the dissociation of adsorbed CH2CHCCH2O into adsorbed CHCHCCH2O and H on Ru(10-11) was studied in r²SCAN+rVV10//rev-vdW-DF2 (remark: not checked against measurements), where its reaction energy at infinite separation of the adsorbed species equals -0.28 eV.

the dissociation of adsorbed Si2H6 into adsorbed SiH3SiH2 and H on N(CH3)2-precovered Mo(110) (4.5 N(CH3)2 per nm²) (1.12 nm² surface supercell) was studied in optB88-vdW//rev-vdW-DF2 (remark: not checked against measurements; it may split as it lands; the layer rearranges into a higher form than its reference, and a lower one may exist; an adsorbed state may be short-lived), where its reaction energy at infinite separation of the adsorbed species equals -1.56 eV.